Crystal & Space group & Method & Formation energy [eV/atom] \\
\hline
Cd3ZnO4 & Pmn21 & HSE06 & -1.14 \\
trigonal Cs$_4$Rb$_2$MgV$_2$PoO$_8$ & P-3m1 & r2SCAN & -2.26 \\
Pr8CoV3O16(AsO4)4 & I-42m & r2SCAN & -2.74 \\
monoclinic Sc$_4$Nb$_4$PbC$_6$ & P2/m & r2SCAN & -0.69 \\
monoclinic SrCaU$_2$O$_8$ & C2/m & r2SCAN & -3.46 \\
orthorhombic Zr$_4$Ni$_3$Ge & Pmm2 & PBEsol & -0.56 \\
orthorhombic La$_2$YIr & Pnma & r2SCAN & -0.54 \\
trigonal NiCu$_2$In$_4$Sn$_2$ & P-3m1 & PBEsol & -0.09 \\